First-principles data

Bi2Sb2S3 in R-3m by r²SCAN+rVV10 => incompressibility 36 GPa